hexagonal WMoP2I2 in P-6m2, at a pressure of 4 GPa / PBE+D3(BJ) / density of states within about 0.2 eV of the Fermi energy: 0.504 states/eV per atom
monoclinic Ni2Cu5 in C2/m / DFT-r2SCAN / density of states within about 0.2 eV of the Fermi energy: 0.487 states/eV per atom
TiWIr3Ni3 in Pmm2 / DFT-PBEsol / density of states within about 0.2 eV of the Fermi energy: 0.580 states/eV per atom
orthorhombic CoNiGe2 in Pmc21 / DFT-PBE / density of states within about 0.2 eV of the Fermi energy: 0.335 states/eV per atom
rhombohedral AgGaSSe in R3m / DFT (LDA) / density of states within about 0.2 eV of the Fermi energy: 0.755 states/eV per atom / Fermi velocity averaged over the Fermi surface: 3.749 10⁵ m/s
trigonal Hg2Ga2SSe3 in P3m1 / PBE+D4 / density of states within about 0.2 eV of the Fermi energy: 0.579 states/eV per atom
tetragonal Ce2BiAlO6 in P4/mmm / DFT-PBE / density of states within about 0.2 eV of the Fermi energy: 1.198 states/eV per atom / spin polarization ratio near the Fermi energy: 94.70 % / largest atomic spin magnetic moment: 1.161 μB
orthorhombic ScB3N4 in Imm2 / vdW-DF-C09 / density of states within about 0.2 eV of the Fermi energy: 0.173 states/eV per atom
Au in Fm-3m, at 12 GPa / DFT-r2SCAN / density of states within about 0.2 eV of the Fermi energy: 0.254 states/eV per atom / Fermi velocity averaged over the Fermi surface: 14.64 10⁵ m/s / orientationally averaged unscreened plasma frequency: 9.532 eV / ρ_0λ averaged over transport directions: 8.042 10⁻¹⁶ Ω m² [experiment: Au (Fm-3m) at ambient pressure: plasma energy = 9.1 eV (Drude model parameter)]
hcp Cd / LAK / density of states within about 0.2 eV of the Fermi energy: 0.239 states/eV per atom / Fermi velocity averaged over the Fermi surface: 12.69 10⁵ m/s
rhombohedral SnSi4CGe4 in R3m / GFN1-xTB (tight binding) / density of states within about 0.2 eV of the Fermi energy: 0.114 states/eV per atom
rhombohedral TiTaC2 in R-3m / LAK / density of states within about 0.2 eV of the Fermi energy: 0.268 states/eV per atom / Fermi velocity averaged over the Fermi surface: 7.562 10⁵ m/s